cubic Laves phase CaPd₂, at 6 GPa by r2SCAN meta-GGA → density of states within about 0.2 eV of the Fermi energy 0.502 states/eV per atom
CrW₃C₂N₂ [Fmm2, orthorhombic] by DFT-LDA → density of states within about 0.2 eV of the Fermi energy 0.378 states/eV per atom
PtPd3GeSi3 [Pm] by DFT (PBE) → density of states within about 0.2 eV of the Fermi energy 0.288 states/eV per atom
NbW₂Mo [P4mm, tetragonal] by DFT (PBEsol) → density of states within about 0.2 eV of the Fermi energy 0.449 states/eV per atom, mean Fermi speed 7.423 10⁵ m/s, GH 122.6 GPa, E_VRH 320.4 GPa, C11 476.3 GPa, C12 177.9 GPa